We ran ωB97M-V/SMD//B3LYP-D4 on the aqueous cleavage of the Si-O bond of Si(OSiH3)(CH3)2-OSiH3 (a cluster model of a low-k organosilicate) by H3PO4 with H3O⁺ (3 further explicit waters, etchant at 1 mol/L, its parts already together, associative path) (remark: this method missed its lab check) and found that its Gibbs energy of the reactant complex relative to the separated reactants (25 °C) is 27.7 kJ/mol, its Gibbs energy of the first transition state relative to the separated reactants (Si-O forms and H transfer, 25 °C) is 80.9 kJ/mol, its Gibbs energy of the intermediate relative to the separated reactants (adduct, 25 °C) is 70.6 kJ/mol, its Gibbs energy of the second transition state relative to the separated reactants (Si-O breaks and H transfer, 25 °C) is 71.8 kJ/mol and its Gibbs energy of the product complex relative to the separated reactants (25 °C) is 32.3 kJ/mol.
We ran LC-ωPBE-D3(BJ)/SMD//B3LYP-D4 on aqueous Si-N bond scission in Si(NH₂)₂F-NHSiH₃ (a cluster representing silicon nitride) by H₃PO₄ in the presence of H₃O⁺ (associative route in 1 M pre-associated etchant with 3 extra explicit solvent waters) (remark: this method missed its lab check) and found that its Gibbs energy of the reactant complex relative to the separated reactants (25 °C) is -11.3 kJ/mol, its Gibbs energy of the first intermediate relative to the separated reactants (adduct, 25 °C) is -44.6 kJ/mol, its Gibbs energy of the second transition state relative to the separated reactants (3 H transfers, 25 °C) is -40.7 kJ/mol, its Gibbs energy of the second intermediate relative to the separated reactants (adduct, 25 °C) is -84.2 kJ/mol, its Gibbs energy of the third transition state relative to the separated reactants (Si-O forms, 25 °C) is -39.0 kJ/mol and its Gibbs energy of the third intermediate relative to the separated reactants (adduct, 25 °C) is -86.0 kJ/mol.
When the aqueous cleavage of the In-N bond of InF2(H2O)-NHIn(OH)2(H2O) (a cluster model of InN) by HF (3 further explicit waters, etchant at 1 mol/L, a path on which the metal first binds the new group) is calculated with r2SCAN-D4/SMD//B3LYP-D4 (remark: this method missed its lab check; includes the metal's uptake of water; the metal may hold too few waters; forms with a further bridge, which can be much lower, were left out), the Gibbs energy of the reactant complex relative to the separated reactants (25 °C) is -81.6 kJ/mol, the Gibbs energy of the first transition state relative to the separated reactants (In-F forms, 25 °C) is -55.7 kJ/mol, the Gibbs energy of the intermediate relative to the separated reactants (with the bond whole and a new group other than water on the metal, 25 °C) is -93.6 kJ/mol, the Gibbs energy of the second transition state relative to the separated reactants (In-N breaks and 2 H transfers, 25 °C) is -23.3 kJ/mol and the Gibbs energy of the product complex relative to the separated reactants (25 °C) is -104.1 kJ/mol.
We ran ωB97M-V/SMD//B3LYP-D4 on the rupture of the Ti–O linkage of Ti(OH)₃–OSi(OH)₃ (a molecular model of titanium silicate) on reaction with H₃PO₄ in water (microsolvated by 3 extra waters, 1 mol/L etchant, metal binds the entering ligand first) (remark: this method missed its lab check; includes the metal's uptake of water; the metal may hold too few waters; forms with a further bridge, which can be much lower, were left out) and found that its Gibbs energy of the reactant complex relative to the separated reactants (25 °C) is -18.3 kJ/mol, its Gibbs energy of the first intermediate relative to the separated reactants (with the bond whole and a new group other than water on the metal, 25 °C) is -39.7 kJ/mol, its Gibbs energy of the second transition state relative to the separated reactants (Ti-O forms, 25 °C) is -3.0 kJ/mol, its Gibbs energy of the second intermediate relative to the separated reactants (with the bond whole and a new group other than water on the metal, 25 °C) is -37.5 kJ/mol and its Gibbs energy of the third transition state relative to the separated reactants (H transfer, 25 °C) is -7.9 kJ/mol.
When the GeF₃-NHGe(OH)₃ + HCl reaction in water (Ge–N cleavage, cluster model of an oxidized Ge nitride surface) (associative route in 1 M pre-associated etchant with 3 extra explicit solvent waters) is calculated with ωB97M-V/SMD//B3LYP-D4 (remark: this method missed its lab check), the Gibbs energy of the reactant complex relative to the separated reactants (25 °C) is 18.1 kJ/mol, the Gibbs energy of the first intermediate relative to the separated reactants (adduct, 25 °C) is -22.1 kJ/mol, the Gibbs energy of the second transition state relative to the separated reactants (H transfer, 25 °C) is -14.7 kJ/mol, the Gibbs energy of the second intermediate relative to the separated reactants (adduct, 25 °C) is -26.7 kJ/mol, the Gibbs energy of the third transition state relative to the separated reactants (Ge-O forms, 25 °C) is -19.1 kJ/mol and the Gibbs energy of the third intermediate relative to the separated reactants (adduct, 25 °C) is -72.3 kJ/mol.
We ran ωB97M-V/SMD//B3LYP-D4 on the aqueous oxidation of the Si-H bond of SiH3-H by peracetic acid with HF (3 additional explicit water molecules, 1 M preassociated etchant, single-step oxidation) (remark: this method missed its lab check) and found that its Gibbs energy of the reactant complex relative to the separated reactants (25 °C) is 22.7 kJ/mol, its Gibbs energy of the transition state relative to the separated reactants (Si-O forms, H-O forms, Si-H breaks, O-O breaks and 4 H transfers, 25 °C) is 139.7 kJ/mol and its Gibbs energy of the product complex relative to the separated reactants (25 °C) is -401.7 kJ/mol.
When the aqueous cleavage of the Si-H bond of Si(CH3)3-H (a cluster model of hydrogen-rich SiC or SiCO) by water (in neat water with 3 additional explicit waters, direct route without adduct formation) is calculated with LC-ωPBE-D3(BJ)/SMD//B3LYP-D4 (remark: this method missed its lab check), the Gibbs energy of the reactant complex relative to the separated reactants (25 °C) is 20.0 kJ/mol, the Gibbs energy of the first transition state relative to the separated reactants (Si-O forms and Si-H breaks, 25 °C) is 157.8 kJ/mol, the Gibbs energy of the intermediate relative to the separated reactants (with the bond broken and a new group on the center, 25 °C) is 145.8 kJ/mol, the Gibbs energy of the second transition state relative to the separated reactants (H transfer, 25 °C) is 163.2 kJ/mol and the Gibbs energy of the product complex relative to the separated reactants (25 °C) is -57.2 kJ/mol.
When the aqueous cleavage of the Si-N bond of Si(OH)3-NHSiH3 (a cluster model of silicon nitride) by acid hydrolysis with H3O⁺ (no further explicit waters, etchant at 1 mol/L, associative path) is calculated with ωB97M-V/SMD//B3LYP-D4 (remark: this method missed its lab check; with so few waters the separated reactants lie too high, so the etchant seems too reactive), the Gibbs energy of the reactant complex relative to the separated reactants (25 °C) is -30.1 kJ/mol, the Gibbs energy of the intermediate relative to the separated reactants (adduct, 25 °C) is -27.1 kJ/mol, the Gibbs energy of the second transition state relative to the separated reactants (Si-N breaks, 25 °C) is 22.7 kJ/mol and the Gibbs energy of the product complex relative to the separated reactants (25 °C) is -88.9 kJ/mol.